TaF5* → TaF4* + F* on Si-terminated TaSi2(10-12) with 11.8 Si/nm² preadsorbed, 1.53 nm² surface supercell / rev-vdW-DF2 / breaking Ta-F bond distance at the TS 2.68 Å / modulus of the imaginary harmonic frequency of the transition structure on a rigid slab 29 1/cm / net charge on the adsorbate at the saddle point (Bader partitioning) -0.69 e / zero-point vibrational energy correction to the forward reaction barrier 0.00 eV